| Compound | Symmetry | Functional | Result |
|---|---|---|---|
| KNa3WO5 | C2/m | r2SCAN | gap slope with pressure 4.2 meV/GPa; calculated gap slope with log volume -0.23 eV; calculated least direct gap slope with log volume -0.37 eV; hydrostatic bulk modulus 54.8 GPa |
| Cs2PbCl4 | I4/mmm | HSE06 | calculated band gap 3.29 eV |
| Co4Ir3 | Immm | r2SCAN | states at the Fermi level 1.12 per eV per atom |
| Mg6Ag5 | Immm | r2SCAN | elastic constant (C11) 107 GPa; elastic constant (C12) 52.1 GPa; elastic constant (C13) 24.7 GPa; elastic constant (C22) 82.4 GPa; elastic constant (C23) 53.1 GPa; elastic constant (C33) 102 GPa |
| Sc6PdSi2 | P-62m | r2SCAN | formation energy -0.63 eV/atom |
| TlFeTiS3 | P-1 | r2SCAN | distance to the next valence band of its spin 0.10 eV |
| KNaZrF6 | P-31c | r2SCAN | formation energy -3.63 eV/atom |
| Y2CuGe2 | C2/m | r2SCAN | mean Bader basin volume (Y) 16.6 Å³; mean Bader basin volume (Cu) 16.6 Å³; mean Bader basin volume (Ge) 25.5 Å³ |